First-principles data

Li3Lu3Zn2Ag (P-62m); r²SCAN; ρ 7.132 g/cc; mean nearest-neighbour (NN) spacing 2.785 Å; a-axis length 6.860 Å; c 4.481 Å; mean bond length at the Zn site for 3-fold coordination 2.688 Å; mean bond length at the Ag site for 3-fold coordination 2.761 Å
Mg<sub>3</sub>Er (Fm-3m); PBEsol; ρ 4.107 g/cc; mean nearest-neighbour (NN) spacing 3.159 Å; a-axis length 7.296 Å; average distance from the Er site to its 8 nearest neighbors 3.159 Å
AgZn2I5 (P1), at 4.5 GPa; r²SCAN; ρ 5.942 g/cc; mean nearest-neighbour (NN) spacing 2.577 Å; shortest I nearest-neighbour distance 2.518 Å; maximum first-shell I–neighbour separation r<sub>max</sub> 3.448 Å; volumetric strain -20.55 %
zinc diphosphide (P6<sub>3</sub>/mmc); PBEsol; ρ 4.596 g/cc; mean nearest-neighbour (NN) spacing 2.416 Å; a-axis length 3.307 Å; c 9.716 Å; average distance from the Zn site to its 12 nearest neighbors 2.954 Å [measured: ZnP2 (phase not stated): density = 3.51 g/cm³]
CaCdZnTe<sub>2</sub>Se (C2); r²SCAN; ρ 4.616 g/cc; mean nearest-neighbour (NN) spacing 2.681 Å; a-axis length 6.342 Å; unit cell dimension b 19.82 Å; c 6.320 Å; lattice angle β of the conventional cell 90.25 deg
Y<sub>5</sub>Mg (P-6m2); r²SCAN; ρ 4.029 g/cc; mean nearest-neighbour (NN) spacing 3.483 Å; a-axis length 3.639 Å; c 16.85 Å; average distance from the Y site to its 12 nearest neighbors 3.582 Å
Al<sub>4</sub>GeHfO<sub>10</sub> (Amm2); r²SCAN; ρ 5.158 g/cc; mean nearest-neighbour (NN) spacing 1.850 Å; a-axis length 9.865 Å; unit cell dimension b 3.590 Å; c 9.437 Å; average distance from the Hf site to its 6 nearest neighbors 2.071 Å
VSe<sub>4</sub> (P4/mcc); r²SCAN; ρ 5.708 g/cc; mean nearest-neighbour (NN) spacing 2.563 Å; a-axis length 5.827 Å; c 6.285 Å; average distance from the V site to its 8 nearest neighbors 2.584 Å
NaPdO6Br (P312); r²SCAN; ρ 4.595 g/cc; mean nearest-neighbour (NN) spacing 1.889 Å; a-axis length 4.980 Å; c 5.136 Å; average distance from the Na site to its 6 nearest neighbors 2.388 Å
Zr<sub>2</sub>Ta<sub>2</sub>AgAu (P4mm); r²SCAN; ρ 12.26 g/cc; mean nearest-neighbour (NN) spacing 2.876 Å; mean bond length at the Ag site for 14-fold coordination 3.105 Å; mean bond length at the Au site for 14-fold coordination 3.095 Å
carborundum (P-4m2); r²SCAN; ρ 3.153 g/cc; mean nearest-neighbour (NN) spacing 1.798 Å; a-axis length 2.916 Å; c 9.931 Å; average distance from the C site to its 4 nearest neighbors 1.780 Å [measured: SiC (α, P63mc): density = 3.2 g/cm³ (ceramic, sintered)]
Al<sub>4</sub>P<sub>3</sub>Sb (Pmm2); HSE06; ρ 2.985 g/cc; mean nearest-neighbour (NN) spacing 2.409 Å; a-axis length 3.989 Å; unit cell dimension b 7.996 Å; c 5.628 Å; mean bond length at the Al site for 4-fold coordination 2.447 Å
KSnBrI2 (P21/m); rVV10; ρ 4.343 g/cc; mean nearest-neighbour (NN) spacing 3.036 Å; a-axis length 9.081 Å; unit cell dimension b 4.690 Å; c 9.163 Å; lattice angle β of the conventional cell 105.6 deg
TiTaMoAl (Cmm2); r²SCAN; ρ 8.920 g/cc; mean nearest-neighbour (NN) spacing 2.750 Å; mean bond length at the Ta site for 14-fold coordination 2.962 Å
LiPbF<sub>3</sub> (R3m); r²SCAN; ρ 7.485 g/cc; mean nearest-neighbour (NN) spacing 2.017 Å; a-axis length 5.505 Å; c 6.876 Å; average distance from the Pb site to its 3 nearest neighbors 2.428 Å
Rh4PtAl5 (P4/mmm); r²SCAN; ρ 9.145 g/cc; mean nearest-neighbour (NN) spacing 2.587 Å; a-axis length 2.952 Å; c 15.45 Å; average distance from the Rh site to its 14 nearest neighbors 2.756 Å